Calculated properties

Ni12MnGe2Si10 (Pmmm, No. 47)
functional: r2SCAN
formation energy from the elements: -0.40 eV/atom

EuAg3MgIr3S8O32 (C2/m, No. 12)
functional: HSEsol
formation energy from the elements: -1.41 eV/atom

BiNi2V (P4/nmm, No. 129)
functional: r2SCAN
formation energy from the elements: -0.06 eV/atom

Al4SnSb2Te (P-42m)
functional: r2SCAN
formation energy from the elements: -0.20 eV/atom